Computed values

* InGaPSb (P3m1), applied [1-100]–[11-20] shear of +3%: GGA-PBEsol mean distance to the nearest neighbour 2.541 Å, shortest distance from Ga to its first shell of neighbours 2.484 Å, longest distance from Ga to its first shell of neighbours 2.656 Å
* ordered Ta0.5Nb0.5C (P-6m2), +2.4% equibiaxial strain in (10-10), other strain components zero: GGA-PBE mean distance to the nearest neighbour 2.248 Å, shortest distance from Ta to its first shell of neighbours 2.211 Å, longest distance from Ta to its first shell of neighbours 2.363 Å
* MgAuSn (F-43m), fixed MgCuSn cell: GGA-PBE mean distance to the nearest neighbour 2.705 Å, mean distance from the Au site to its 8 nearest neighbours 2.705 Å
* AlMo (Cmmm), fixed TiMo cell: GGA-PBE mean distance to the nearest neighbour 2.675 Å, mean distance from the Al site to its 14 nearest neighbours 2.931 Å
* TiSi (Cmmm), +4.5% equibiaxial strain in (001), other strain components zero: GGA-PBE mean distance to the nearest neighbour 2.690 Å, shortest distance from Ti to its first shell of neighbours 2.690 Å, longest distance from Ti to its first shell of neighbours 2.916 Å
* ScLuTi2O6 (P-3m1), +2.4% equibiaxial strain in (10-10), other strain components zero: GGA-PBE mean distance to the nearest neighbour 2.060 Å, shortest distance from O to its first shell of neighbours 1.967 Å, longest distance from O to its first shell of neighbours 2.257 Å
* WReS4, sheet: GGA-PBE mean distance to the nearest neighbour 2.401 Å, height between the outermost atoms 3.262 Å, lattice constant a 3.163 Å, lattice constant b 5.551 Å, mean distance from the W site to its 6 nearest neighbours 2.428 Å
* ScGa2AlN4 (Pm), uniaxial [010] strain of +2%, laterally clamped: GGA-PBE mean distance to the nearest neighbour 1.959 Å, shortest distance from Al to its first shell of neighbours 1.896 Å, longest distance from Al to its first shell of neighbours 1.972 Å
* ordered Li0.25Na1.75O (C2/m), fixed LiAg7O4 cell: GGA-PBEsol mean distance to the nearest neighbour 2.124 Å, mean distance from the Na site to its 2 nearest neighbours 2.309 Å
* ordered Sn0.2Si0.3Ge0.5 (R3m), applied [010]–[001] shear of +4.5%: GGA-PBEsol mean distance to the nearest neighbour 2.443 Å, shortest distance from Ge to its first shell of neighbours 2.394 Å, longest distance from Ge to its first shell of neighbours 2.642 Å
* ZnV2O6 (C2), uniaxial [001] strain of +1.5%, laterally clamped: GGA-PBEsol mean distance to the nearest neighbour 1.738 Å, shortest distance from V to its first shell of neighbours 1.659 Å, longest distance from V to its first shell of neighbours 1.662 Å
* Pb2HfNbO6 (P4/mmm), +1.5% equibiaxial strain in (001), other strain components zero: GGA-PBEsol mean distance to the nearest neighbour 2.213 Å, shortest distance from Hf to its first shell of neighbours 2.066 Å, longest distance from Hf to its first shell of neighbours 2.077 Å
* KCuCl2 (P4/mmm), fixed AgCuCl2 cell: GGA-PBE mean distance to the nearest neighbour 2.699 Å, mean distance from the K site to its 6 nearest neighbours 2.702 Å
* Mg2CdZnO4 (Pm), applied [001]–[010] shear of +2.25%: r2SCAN meta-GGA mean distance to the nearest neighbour 1.993 Å, shortest distance from Zn to its first shell of neighbours 1.941 Å, longest distance from Zn to its first shell of neighbours 1.992 Å
* Ag5CuSn2 (Pmm2), uniaxial [100] strain of +1.5%, laterally clamped: GGA-PBEsol mean distance to the nearest neighbour 2.867 Å, shortest distance from Ag to its first shell of neighbours 2.837 Å, longest distance from Ag to its first shell of neighbours 3.008 Å
* Cu3AgBr4 (P-43m), +2% equibiaxial strain in (001), other strain components zero: GGA-PBE mean distance to the nearest neighbour 2.559 Å, shortest distance from Ag to its first shell of neighbours 2.742 Å, longest distance from Ag to its first shell of neighbours 2.742 Å
* CoNiCuAl3 (P4mm), fixed PtNiCuAl3 cell: GGA-PBEsol mean distance to the nearest neighbour 2.542 Å, mean distance from the Co site to its 14 nearest neighbours 2.707 Å
* HfZr2Cr (Pmmm), -3% equibiaxial strain in (010), other strain components zero: GGA-PBEsol mean distance to the nearest neighbour 2.856 Å, shortest distance from Cr to its first shell of neighbours 2.856 Å, longest distance from Cr to its first shell of neighbours 3.362 Å
* TeMoO6, sheet: DFT-LDA mean distance to the nearest neighbour 1.816 Å, height between the outermost atoms 6.332 Å, lattice constant a 3.727 Å, lattice constant b 3.767 Å, mean distance from the Te site to its 5 nearest neighbours 1.923 Å
* ZrSe2, sheet: GGA-PBE mean distance to the nearest neighbour 2.702 Å, height between the outermost atoms 3.163 Å, lattice constant a 3.794 Å, mean distance from the Zr site to its 6 nearest neighbours 2.702 Å
* HfTi7Si7Ge (Pm), +4.5% equibiaxial strain in (001), other strain components zero: r2SCAN meta-GGA mean distance to the nearest neighbour 2.558 Å, shortest distance from Ge to its first shell of neighbours 2.549 Å, longest distance from Ge to its first shell of neighbours 2.903 Å
* SiAl2 (P-3m1), fixed GaAl2 cell: GGA-PBEsol mean distance to the nearest neighbour 2.826 Å, mean distance from the Si site to its 12 nearest neighbours 2.837 Å
* Ta2NbSi6 (C222), +3% equibiaxial strain in (001), other strain components zero: r2SCAN meta-GGA mean distance to the nearest neighbour 2.588 Å, shortest distance from Ta to its first shell of neighbours 2.629 Å, longest distance from Ta to its first shell of neighbours 2.924 Å
* Ni6Li6Zn2SnGe (Fmm2), fixed Pt6Li6Zn2SnGe cell: DFT-LDA mean distance to the nearest neighbour 2.529 Å, mean distance from the Ni site to its 12 nearest neighbours 2.687 Å